First-principles data

| crystal | method | remark | hole barrier [eV] |
|---|---|---|---|
| amorphous Zr0.6Nb0.4O2.2/GaN gate stack | r2SCAN with hybrid band edges | a learned potential made the glass | 1.088 |